Computed values

At the r2SCAN level, Cu4O(SeO3)3 (P-1) shows an energy separation to the next valence band of the same spin of 0.02 eV. According to r2SCAN, ZnAlCrS4 (Imma) has an energy separation to the next valence band of the same spin of 0.00 eV. At the r²SCAN+U level, Tl2U3SbO12 (C2/m, No. 12) shows an energy separation to the next valence band of the same spin of 0.87 eV and a separation of the valence-band edges of the two spin channels of 0.89 eV. At the r²SCAN+U level, Sr3Cr2NbO9 (P-3m1) shows an energy separation to the next valence band of the same spin of 0.03 eV.